Relaxed structures from a DFT study of the aqueous cleavage of the W-N bond of WO2(OH)-NHWO2OH (a cluster model of the oxidised surface of a nitride of W) by H2O2 (keeping its O-O bond); 3 further explicit waters

They can include metastable forms and fragments. Learned potentials proposed many of the starting structures.

The reactants' complex (11 H, 1 N, 11 O and 2 W atoms, singlet), relaxed in B3LYP-D4 in a continuum of water:
25
pbc="F F F"
O 2.793 1.07 -0.364
W 1.519 0.81 -1.509
O 0.384 2.278 -1.265
O 2.083 1.124 -3.119
N -0.148 -0.426 -0.897
W -0.204 -1.305 1.144
O 0.161 0.264 1.804
O 0.115 -2.466 2.629
O -1.925 -1.513 0.993
O -2.756 1.261 -0.556
O -3.605 0.576 0.386
O 1.133 -2.424 0.166
O 2.129 -1.249 -1.828
O -0.958 2.594 0.982
H 1.874 -1.855 -1.047
H -0.304 -1.189 -1.565
H -0.572 1.849 1.498
H -0.98 3.371 1.562
H -1.002 0.151 -0.932
H 1.002 -2.554 3.016
H 1.531 -3.156 0.661
H -3.059 -0.209 0.635
H 3.074 -1.367 -2.025
H -2.223 1.858 0.026
H -0.063 2.507 -0.398

The products' complex (11 H, 1 N, 11 O and 2 W atoms, singlet), relaxed in B3LYP-D4 in a continuum of water:
25
pbc="F F F"
O 1.251 1.861 2.843
W 1.293 1.734 1.117
O 1.55 3.356 0.563
O 2.994 0.948 0.73
N -0.912 1.995 1.046
W -0.587 -2.422 -1.847
O -0.457 -4.075 -2.363
O -1.82 -2.293 -0.606
O -1.357 -1.566 -3.374
O 0.993 -1.185 -2.015
O 1.057 -2.071 -0.829
O -1.916 -0.789 1.663
O 0.743 1.276 -1.05
O 0.645 -0.375 1.229
H 3.24 0.108 1.151
H -1.445 1.172 1.36
H -1.177 -0.627 -3.544
H -0.293 -0.588 1.509
H -1.223 2.205 0.093
H -2.03 -1.374 0.875
H -2.202 -1.308 2.43
H 1.147 1.886 -1.686
H 0.839 0.355 -1.426
H -1.192 2.783 1.639
H 0.859 -1.006 0.493

An intermediate (11 H, 1 N, 11 O and 2 W atoms, singlet), relaxed in B3LYP-D4 in a continuum of water:
25
pbc="F F F"
O 2.235 -0.436 1.121
W 1.631 0.318 -0.314
O 2.356 1.892 -0.306
O 2.597 -0.65 -1.66
N -0.218 1.083 0.539
W -0.663 0.561 2.643
O 0.049 -0.64 3.682
O -2.093 1.188 3.393
O 0.527 2.043 2.919
O -2.226 -1.815 2.182
O -1.518 -0.82 1.421
O -1.027 -1.099 -2.961
O 0.507 0.995 -2.225
O 0.185 -1.421 -0.542
H 2.567 -0.331 -2.576
H -1.006 0.817 -0.059
H 1.448 2.002 2.613
H -0.292 -1.463 -1.407
H -0.167 2.105 0.499
H -0.783 -1.617 -3.745
H -1.996 -1.039 -2.978
H 0.053 1.853 -2.202
H -0.128 0.34 -2.613
H -1.524 -2.454 2.413
H -0.514 -1.412 0.162

An intermediate (11 H, 1 N, 11 O and 2 W atoms, singlet), relaxed in B3LYP-D4 in a continuum of water:
25
pbc="F F F"
O 1.809 2.465 -2.465
W 0.082 1.859 -1.897
O -0.111 2.921 -0.515
O -0.973 2.36 -3.172
N -1.441 0.548 -0.995
W -1.594 -0.355 0.992
O -2.701 0.841 1.581
O -0.889 -1.085 2.609
O -2.584 -1.648 0.412
O 1.355 1.089 1.716
O -0.039 1.427 1.646
O 0.387 -1.001 0.262
O 0.832 0.004 -2.048
O 0.931 -3.083 1.821
H 0.734 -1.861 0.614
H -1.563 -0.229 -1.653
H 2.216 2.124 -3.279
H 0.625 -3.983 1.625
H -2.312 1.089 -1.063
H -0.294 -1.867 2.561
H 0.665 -0.798 -0.686
H -0.056 2.144 0.945
H 1.734 -0.047 -2.401
H 1.379 0.274 1.162
H 1.806 -3.188 2.227

An intermediate (11 H, 1 N, 11 O and 2 W atoms, singlet), relaxed in B3LYP-D4 in a continuum of water:
25
pbc="F F F"
O -1.617 -0.962 2.53
W -0.789 -1.269 1.04
O -1.179 -3.111 0.653
O 0.883 -1.434 1.51
N -0.763 0.744 0.427
W 1.11 2.136 -0.139
O -0.063 3.353 -0.518
O 1.272 2.169 1.778
O 0.971 0.917 -1.703
O 2.549 0.218 0.369
O 3.061 -0.474 -0.78
O 2.627 2.902 -0.514
O -0.358 -1.304 -1.194
O -2.909 -1.123 0.036
H 0.08 -2.113 -1.506
H -1.269 1.282 1.137
H -3.485 -0.413 0.366
H -2.919 -1.047 -0.933
H -1.322 0.859 -0.423
H 0.563 1.849 2.355
H 0.992 1.34 -2.577
H 2.422 -0.17 -1.469
H 0.164 -0.524 -1.534
H 2.008 -0.48 0.843
H -2.028 -3.345 0.246

The products' complex (11 H, 1 N, 11 O and 2 W atoms, singlet), relaxed in B3LYP-D4 in a continuum of water:
25
pbc="F F F"
O -1.437 2.348 1.729
W -0.557 2.027 0.27
O -0.273 3.603 -0.406
O 1.14 1.517 0.925
N -2.423 1.857 -0.905
W 1.934 -2.033 -0.481
O 3.146 -3.06 -1.183
O 2.665 -0.606 0.219
O 1.342 -2.963 1.102
O 0.044 -2.06 -1.159
O 0.978 -1.32 -2.043
O -0.242 -1.234 2.632
O -1.104 -0.127 0.406
O 0.153 1.226 -1.754
H 1.686 0.738 0.642
H -3.015 1.089 -0.573
H 0.789 -3.756 1.003
H 0.786 1.821 -2.187
H -2.228 1.686 -1.896
H 0.314 -0.612 3.127
H 0.388 -1.864 2.215
H -0.816 -0.509 1.293
H -0.796 -0.79 -0.261
H -2.976 2.719 -0.847
H 0.503 0.303 -1.869

The reactants' complex (11 H, 1 N, 11 O and 2 W atoms, singlet), relaxed in B3LYP-D4 in a continuum of water:
25
pbc="F F F"
O -1.16 1.506 -3.383
W -0.397 0.786 -2.004
O -0.767 -1.098 -2.459
O 1.317 0.715 -2.253
N -1.231 0.019 -0.102
W -0.251 -1.228 1.431
O -0.236 0.04 2.625
O 1.054 -2.444 2.138
O -1.724 -2.081 1.724
O 1.274 2.455 1.065
O 0.539 2.633 2.29
O 0.171 -2.406 -0.42
O -0.533 2.399 -0.86
O 1.62 -0.175 0.65
H -0.54 3.227 -1.368
H -2.076 -0.504 -0.355
H 1.599 0.808 0.812
H 1.884 -0.288 -0.28
H -1.564 0.828 0.431
H 0.965 -3.393 1.951
H -0.171 -2.029 -1.288
H 0.245 1.71 2.502
H 1.101 -2.65 -0.561
H 0.568 2.527 0.356
H -1.686 -1.357 -2.641
